{"compound": "TaSn3SSe7", "space_group": "Pm, #6", "system": "two-dimensional (2D) nanosheet, 1 ML", "method": "optB88-vdW", "cleavage energy [J/m2]": 0.35}
{"compound": "GdCuOSe(100) surface", "space_group": "P4/nmm, #129", "system": "film 3.9 angstroms in thickness", "method": "LDA+U+SOC", "remark": "doubtful: it includes the strain energy of another functional's geometry", "surface energy [J/m2]": 0.90}
{"compound": "Sc6ZrS8", "space_group": "Fm-3m", "system": "neutral Zr-on-S antisite (5-fold site), 30-atom cell, from the pure elements", "method": "DFT-LDA", "remark": "doubtful: it includes the strain energy of another functional's geometry", "defect formation energy [eV]": 3.42}
{"compound": "LaBiO2Te(100) surface", "space_group": "I4mm, #107", "system": "film 4.0 angstroms in thickness", "method": "r2SCAN+D4", "surface energy [J/m2]": 0.73}
{"compound": "CsKS", "space_group": "P4/nmm, #129", "method": "DFT (PBEsol)", "volume [Å³/atom]": 34.6}
{"compound": "Ca2ZnO3", "space_group": "Cmc2_1, #36", "method": "HSE12s", "remark": "doubtful", "hole mass (harmonic mean over directions) [m_e]": 2.182}
{"compound": "YCr4Cu3O12", "space_group": "Im-3, #204", "system": "neutral Y-on-Cu antisite, 40-site supercell, all Δμ = 0 relative to the elemental phases", "method": "r2SCAN meta-GGA", "remark": "doubtful", "defect formation energy [eV]": -6.69}
{"compound": "TiCo6Al5", "space_group": "Cmmm", "system": "(010) surface, 6.0 Å film", "method": "MACE-MPA-0 (machine-learned potential)", "surface energy [J/m2]": 1.95}
{"compound": "Sc2RuZn2", "space_group": "I4/mmm, #139", "method": "r2SCAN meta-GGA", "energy of formation [eV/atom]": -0.48}
{"compound": "CsAg3F6", "space_group": "P1, #1", "system": "Hg replacing Ag (site 1 of 3), 1-in-9 replacement", "method": "r2SCAN meta-GGA", "remark": "doubtful: the cells may be in different spin or electronic states, so their differences needn't come from the stated change", "change in volume per atom [%]": 2.968}
{"compound": "CaPtP", "space_group": "P213", "system": "neutral O interstitial, 24-atom cell", "method": "BLYP", "density of states within about 0.4 eV of the Fermi level [states/eV per atom]": 0.345}
{"compound": "Ti13Si3", "space_group": "Pmm2", "system": "neutral Si vacancy (site 1 of 3), 32-atom cell", "method": "SOGGA", "density of states within about 0.4 eV of the Fermi level [states/eV per atom]": 1.106}